1. a-Al2O3 (7.2 OH/nm²), 1-octanethiol adsorbed, A = 2.22 nm² per cell: r2SCAN+rVV10 (remark: one patch of a glass that a learned potential made; the slab has a lower form) shortest distance from the molecule's S to the surface's Al 2.56 Å, net Bader charge on the adsorbed molecule 0.03 e